Calculated properties

[LAK ΔSCF on r2SCAN geometries] low-density amorphous InGaZnO4 (4.75 g/cm³), In atom (with a share of the trapped electrons; neighbours O at 2.13, 2.16, 2.16 and 2.20 Å; nearest metal In at 2.84 Å; 1.89 Å from the defect) at an O vacancy holding one H (charge -1; as H on metal; the missing O was bonded to 3 In; nearest metals In at 1.6 Å, In at 1.9 Å, In at 2.1 Å, Zn at 3.0 Å and Zn at 3.3 Å) (remark: not checked against measurements; a learned potential made the glass; it may ionize in a larger cell; metals trap two of the electrons, and in HSE06 such forms are almost never as stable as charge +1; without the cell's charged background, about 0.2 eV higher per unit of positive charge): EB(In 3d) − ⟨EB(In 3d, defect-free film)⟩ = -0.89 eV